Computed values

When a surface As atom (bonded to 3 Ga, and to Zr of the adsorbate; 0.1 Å below the adsorbate-free surface's top heavy atom) beside intact adsorbed ZrCp(NMe2)3 on clean GaAs(110) slab (areal coverage of 0.74 per square nanometer) is calculated with r2SCAN ΔSCF on r2SCAN+rVV10 geometries (remark: its lab check passed, but had no case like this; its calibration, in a metal, may not carry over), the E_B(As 3d5/2) (adsorbate-free surface E_vac = 0, calibrated to one experimental line) is 45.33 eV.